Simulation summary

* a regular Si-Si bond with added H near the interface of SiO2 on Si0.5Ge0.5(001) strained to Si, 1.6 Å into the Si0.5Ge0.5 from interface 1: HISS (remark: one site in one model; not checked against measurements) energy released on binding a free H atom, with the defect in charge state +1 both before and after 2.78 eV, binding energy with respect to free atomic hydrogen (positive if favorable) for a Fermi level at the Si0.5Ge0.5 valence band edge 1.48 eV, binding energy relative to an isolated H atom with the Fermi level at midgap of Si0.5Ge0.5 (positive = bound) 0.99 eV
* P on Si's site with added H near the interface of HfO2/SiO2 on Si(001), depth 7.2 Å in the Si, upper (001) face against SiO2, interface 1: r2SCAN (remark: one site in one model; the passivant doesn't stay bonded at the defect; not checked against measurements) hydrogen binding energy referenced to the free atom for a Fermi level at the silicon valence band edge (positive when bound) 1.01 eV, BE relative to gas-phase atomic H (E_F = (E_C + E_V)/2 of Si, positive = favorable binding) 1.18 eV, binding energy E_b with respect to a free H atom (E_F at the Si CBM, E_b > 0 if bound) 1.56 eV
* an O vacancy with added H near the interface of amorphous HfO2 on monolayer MoS2, 1.1 Å into the amorphous HfO2 from interface 1: HSE06+D3(BJ) (remark: one site in one model; the defect moves or rebonds away from this site; a lower structure may be missing; the passivant doesn't stay bonded at the defect; includes a wider rearrangement of the stack; not checked against measurements) energy released on binding a free H atom, with the defect in charge state +2 both before and after -1.71 eV, binding energy relative to a free H atom, positive if bound, Fermi level at the valence-band top of 1L MoS2 4.64 eV, H binding energy vs. the free atom, positive when bound, E_F at the 1L-MoS2 mid-gap 3.58 eV, binding energy (positive if bound) relative to a free H atom, Fermi level at the CBM of monolayer MoS2 2.52 eV
* H added to a regular Si-Si bond near the interface of SiO2 on unstrained Si0.25Ge0.75(001), 0.7 Å deep in Si0.25Ge0.75, measured from interface 2: HSE06 (remark: one site in one model; not checked against measurements) energy released on binding a free H atom, with the defect in charge state 0 both before and after 1.16 eV, binding energy with respect to free atomic hydrogen (positive if favorable) for a Fermi level at the Si0.25Ge0.75 valence band edge 1.64 eV
* V_O–H complex near the a-SiO2/a-InGaZnO4 interface, 5.6 angstroms inside the SiO2 (amorphous) from interface 2: HSE06 (remark: one site in one model; the passivant doesn't stay bonded at the defect; not checked against measurements) binding energy of H relative to a free H atom (positive if bound), Fermi level at the VBM of amorphous InGaZnO4 3.78 eV, binding energy of H relative to a free H atom (positive if bound), Fermi level at midgap of amorphous InGaZnO4 2.47 eV
* near-interface V_N–H defect in the SiO2/GaN(1-100) stack, 0.5 Å deep in GaN, measured from interface 1: HISS (remark: one site in one model; includes a wider rearrangement of the stack; its depth differs with its charge; not checked against measurements) energy released on binding a free H atom, with the defect in charge state +2 both before and after 3.36 eV, energy released on binding a free H atom, with the defect in charge state +1 both before and after 2.29 eV
* O on N's site with added H near the interface of Si3N4 on the polar faces of Al0.25Ga0.75N, in Al0.25Ga0.75N, 4.1 Å from the metal-polar Al0.25Ga0.75N(0001)/Si3N4 interface (no. 1): r2SCAN (remark: one site in one model; not checked against measurements) energy released on binding a free H atom, with the defect in charge state +1 both before and after -0.09 eV
* H-decorated O vacancy near the interface of Al2O3 with 4H-SiC(0001), 0.8 Å into the amorphous Al2O3 from interface 1, the Si face (0001) of 4H-SiC against Al2O3: HSE06 (remark: one site in one model; a lower structure may be missing; the passivant doesn't stay bonded at the defect; not checked against measurements) energy released on binding a free H atom, with the defect in charge state +2 both before and after 2.34 eV, hydrogen binding energy referenced to the isolated atom (ε_F = E_VBM of 4H-SiC, positive if favorable) 3.23 eV
* near-interface V_Si decorated with H at the Si2N2O–Si(001) interface, 3.5 Å from interface 1 on the Si side: HISS (remark: one site in one model; a nearby site is lower; a lower state of another sort isn't counted; a broken-symmetry spin state; not checked against measurements) energy released on binding a free H atom, with the defect in charge state -1 both before and after 3.36 eV, binding energy E_b with respect to a free H atom (E_F at the Si CBM, E_b > 0 if bound) 3.36 eV
* P on Si's site with added H near the interface of nitrided SiO2 on the polar faces of 4H-SiC, 5.8 Å into the 4H-SiC from interface 1, the Si face, (0001), of 4H-SiC against nitrided SiO2: r2SCAN (remark: one site in one model; not checked against measurements) energy released on binding a free H atom, with the defect in charge state +1 both before and after -0.16 eV, hydrogen binding energy referenced to the isolated atom (Fermi energy at the center of the 4H-SiC bandgap, positive if favorable) 0.31 eV, energy gain on capture of a neutral H atom from vacuum (Fermi level at the 4H-SiC conduction-band minimum, positive if exothermic) 1.61 eV
* N_O + H near the interface of amorphous HfO2 on amorphous InGaZn4O7, 6.7 angstroms inside the InGaZn4O7 (amorphous) from interface 1: HSE06 (remark: one site in one model; includes a wider rearrangement of the stack; an unsure charge correction; its depth differs with its charge; the passivant doesn't stay bonded at the defect; not checked against measurements) energy released on binding a free H atom, with the defect in charge state +5 both before and after 3.34 eV, energy released on binding a free H atom, with the defect in charge state +4 both before and after 2.21 eV, binding energy of H relative to a free H atom (positive if bound), Fermi level at the VBM of amorphous InGaZn4O7 5.57 eV, binding energy of H relative to a free H atom (positive if bound), Fermi level at midgap of amorphous InGaZn4O7 4.33 eV
* V_O–H complex near the a-La2O3/a-SiO2 interface, 1.8 angstroms inside the La2O3 (amorphous) from interface 1: HSE06 (remark: one site in one model; not checked against measurements) energy released on binding a free H atom, with the defect in charge state 0 both before and after 3.52 eV